Task: estimate the r2SCAN+rVV10 result for Sn6Se5 (space group #12).
Answer: calculated band-gap energy 0.00 eV

Q: What does HSE06+D3 give for Ca2(CN2)F2 (space group #164)?
A: The calculated band-gap energy is 5.43 eV.

Q: What does TASK give for BaZn2Sb2 (space group #62)?
A: The calculated band-gap energy is 0.48 eV.

Q: What does HSE06 give for TiS3 (space group P21/m)?
A: The calculated band-gap energy is 1.09 eV.
In the lab, it shows a band gap of 1.3 eV.

Q: What does r2SCAN give for Sc5Se6 (space group #12)?
A: The calculated band-gap energy is 0.00 eV.

Q: What does HSE06 give for CuGa3P2Se2 (space group #35)?
A: The calculated band-gap energy is 1.19 eV.

Task: estimate the r2SCANh result for hexagonal InGaO3 (space group #194).
Answer: calculated band-gap energy 3.16 eV
Experiment gives InGaO3 (β-Ga2O3 type, C2/m) a band gap of 3.3 eV (approximate).

Q: What does HSE06 give for Ca3Al2O6 (space group R-3)?
A: The calculated band-gap energy is 5.25 eV.

Q: What does r2SCAN give for β-USi2 (space group #191)?
A: The calculated band-gap energy is 0.00 eV.

Task: estimate the an optimally tuned hybrid with spin-orbit coupling result for AgAlO2 (space group P63/mmc).
Answer: calculated band-gap energy 3.59 eV
As measured, AgAlO2 (β, cristobalite type) has a band gap of 2.95 eV.

Task: estimate the r2SCAN result for BiSc3(BO3)4 (space group #146).
Answer: calculated band-gap energy 4.44 eV

Task: estimate the r2SCAN result for CrAl3 (space group #221).
Answer: calculated band-gap energy 0.00 eV